At the r²SCAN level, the (110) facet of L12 Pd3Ti (terminated by a half-occupied layer of Pd, with TiPd beneath) shows a specific surface energy of 2.07 J/m2. At the r²SCAN level, the (010) facet of calcium molybdate [No. 12] (terminated by 2 O (out of 6 O), with Ca, a half-occupied layer of Mo, 4 O (out of 6 O) and Ca2Mo2O4 beneath) shows a specific surface energy of 0.37 J/m2. At the r²SCAN level, the (100) facet of aluminum vanadate [No. 20] (Al-terminated, with 2 O beneath) shows a specific surface energy of 1.15 J/m2. According to r²SCAN+rVV10, the (10-1) facet of GeKNdS4 [No. 4] (Nd-terminated, with S beneath) has a specific surface energy of 0.50 J/m2. According to r²SCAN, the (001) facet of danburite (B2CaO8Si2) (CaB2O3-terminated, with 2 O beneath) has a specific surface energy of 0.94 J/m2. According to r²SCAN+rVV10, the (100) facet of STe4Zn5 [No. 44] (STe4Zn5-terminated, with STe4Zn5 beneath) has a specific surface energy of 0.43 J/m2. At the r²SCAN+U level, the (100) facet of rubidium manganese trichloride [No. 221] (terminated by a half-occupied layer of RbCl, with MnCl2 beneath) shows a specific surface energy of 0.35 J/m2. At the r²SCAN level, the (201) surface of Sr2BN2Cl [Pnma] (ending in Cl over Sr) shows a specific surface energy of 0.57 J/m2. At the r²SCAN level, the (10-10) facet of CuS7SnY3 [No. 173] (S-terminated, with S and Y beneath) shows a specific surface energy of 0.58 J/m2. At the r²SCAN level, the (101) surface of PrRh2P2 [P4/nmm] (ending in half a plane of Pr over RhP) shows a specific surface energy of 1.23 J/m2. According to r²SCAN, the (001) facet of Au2BiEr5 [No. 140] (terminated by a half-occupied layer of Bi, with 2 Er beneath) has a specific surface energy of 0.87 J/m2. At the r²SCAN level, the (111) facet of LiMg2Tl [No. 225] (terminated by a half-occupied layer of Li, with Mg beneath) shows a specific surface energy of 0.58 J/m2.